{"formula": "alpha-Al2O3", "case": "point defect C_{Al}, charge state -1", "xc": "DFT (r2SCAN)", "distance between C and its 4th closest O neighbour [angstrom]": 2.22, "C–O stretching force constant for the 4th nearest O atom [eV/Å²]": 0.9, "distance between C and its 5th closest O neighbour [angstrom]": 2.33, "C–O stretching force constant for the 5th nearest O atom [eV/Å²]": 1.0, "distance between C and its 6th closest O neighbour [angstrom]": 2.62, "C–O stretching force constant for the 6th nearest O atom [eV/Å²]": 1.2}